Simulation summary

- amorphous oxide of In and Ga in the atomic ratio 1:2, In atom (neighbours O at 2.06, 2.10, 2.14, 2.15 and 2.16 Å; nearest metal Ga at 3.13 Å; 3.86 Å from the defect) at an O vacancy (charge +1; the missing O was bonded to 1 In and 2 Ga; nearest metals In at 2.1 Å, Ga at 2.3 Å, Ga at 2.4 Å, In at 3.1 Å and Ga at 3.5 Å): HSE06 on r2SCAN geometries (remark: not checked against measurements; a learned potential made the glass; this method's Ga and In couplings were 30 to 70% too small in two measured radicals; the isotropic part lacks core polarization; this form is never the stable one in HSE06) isotropic ¹¹⁵In hyperfine coupling 64.5 MHz, principal ¹¹⁵In hyperfine value (smallest in size) 63.8 MHz, principal ¹¹⁵In hyperfine value (middle in size) 64.2 MHz, principal ¹¹⁵In hyperfine value (largest in size) 65.6 MHz
- reaction Mo(CH2CHCH2)Cp(CO)2(g) + 4 N2H4(g) → Mo(s) + 8 HCN(g) + 2 CO(g) + 9 H2(g): rev-vdW-DF2 (remark: this method missed its lab check, putting depositions too far uphill) electronic reaction energy 11.11 eV, reaction free energy with each gas at 1 bar (200 °C) -0.92 eV, reaction free energy with each gas at 1 bar (300 °C) -2.89 eV, reaction free energy with each gas at 1 bar (400 °C) -4.88 eV
- C2H6_ads → C2H5_ads + H_ads on silicon-terminated tetragonal MoSi2(112): r2SCAN+rVV10//rev-vdW-DF2 (remark: the same calculation in rev-vdW-DF2 missed its lab check) activation barrier from the adsorbed reactant 1.36 eV, energy of the transition state relative to the gas-phase reactant 1.12 eV
- quartz (silicon dioxide) (P3221), oxygen divacancy (v_O–v_O), lowest-energy structure taken separately for each charge: r2SCAN (remark: the supercell may bias an open shell's anisotropy; not checked against measurements) slope of the formation energy with tensile biaxial strain in the (001) plane (charge -1, Fermi level at the valence band top) 57 meV/%, slope of the formation energy with tensile strain under uniaxial stress along [100] (charge -1, Fermi level at the valence band top, minimum over orientations) 15 meV/%, slope of the formation energy with tensile strain under uniaxial stress along [100] (charge -1, Fermi level at the valence band top, maximum over orientations) 28 meV/%